DFT results

Task: estimate the r2SCAN+rVV10 result for polar orthorhombic (Pca21) HfO2 with Sr on 3.12% of the cation sites and compensating vacancies on 1.56% of the O sites (clamped to the polar phase's (111) plane at -2% biaxial strain, in its own lowest orientation, one quasi-random Hf31SrO63 cell).
Answer: effective coordination of Sr atoms 6.2, mean Sr bond length 2.420 Å, effective coordination of Hf atoms 6.7, mean Hf bond length 2.114 Å, effective coordination of O atoms 3.4 and mean O bond length 2.115 Å

Task: estimate the G₀W₀@r2SCAN + r2SCAN+rVV10 relaxation energies result for the point defect Ni_i in cubic ZnTe (zinc telluride) [F-43m] (remark: a lower state may be missing; spin-orbit coupling matters here, and is left out; less sure for a partly filled d or f shell; a doubtful quasiparticle; not converged with the cell's size; not checked against measurements).
Answer: (+/0) level relative to the valence band maximum 1.09 eV

Task: estimate the r2SCAN-D4//ωB97X-D3(BJ) result for the appearance of Br⁺ from gaseous MoBr2 under electron impact (co-products: MoBr + 2 e⁻) (remark: not checked against measurements).
Answer: thermochemical threshold at 0 K 15.18 eV

Task: estimate the rev-vdW-DF2 result for the CH2CH2CH2CHCHCH ring adsorbed on Cu(111) (remark: this method missed its lab check).
Answer: formation energy relative to CH4(g) and H2(g) 5.36 eV

Q: What does r2SCAN meta-GGA give for an O atom (bonded to 2 In, 1 Ga and 1 Zn at 1.87 to 2.48 Å) in amorphous 1:2:1 indium-gallium-zinc oxide (defect-free quenched configuration #4) (remark: such values missed their lab check; a learned potential made the glass; the sign means little, as η is near 1)?
A: The C_Q (e²qQ/h) of ¹⁷O is 2.76 MHz and the EFG asymmetry parameter η is 0.93.

Q: What does LDA on r2SCAN+rVV10 geometries give for a short-circuited W(110)/Hf0.5Zr0.5O2(001)/W(110) capacitor with a polar Pca2_1 film (8 cation planes thick, ordered alloy, bcc W strained to fit the film, abrupt single-domain model, polarization counted from cubic fluorite, with 1 O added for each outermost cation at its top interface, polarized toward the top interface) (remark: the same calculation in HSE06 missed its lab check)?
A: The electron barrier Φe at the interface with negative bound polarization charge is 1.21 eV, the Φn (P pointing toward the interface) is 1.17 eV, the Schottky barrier for holes ΦBp (P away from the contact) is 2.77 eV and the p-type SBH (polarization into the interface) is 2.81 eV.

Task: estimate the DFT (PBEsol) result for Hf-doped anatase TiO2 (6 Hf replacing Ti per 8 f.u.) (one quasi-random supercell, fully relaxed lattice, C2/m symmetry, parent anatase axes a ≤ b, monodomain response at 0 K and fixed strain) (remark: the same calculation in r2SCAN+rVV10 missed its lab check).
Answer: dielectric constant along a between fields of ±1 MV/cm 22.7, change in a-axis polarization from 0 to 1 MV/cm 1.92 μC/cm² and energy stored per unit volume at 1 MV/cm in the a direction 0.96 J/cm³

Task: estimate the RPBE//r2SCAN+rVV10 result for the reaction O-H* + HfCl4 → O-HfCl3* + HCl (first ligand exchange) on monoclinic ZrO2(-111) ALD starting surface with 4.5 bridging hydroxyls (OH) per nm² (cell cross-section 1.33 nm² parallel to the surface) (remark: not checked against measurements; a more strongly bound state lies off this path).
Answer: adsorption energy of the reactant before it reacts (negative values mean binding) -1.15 eV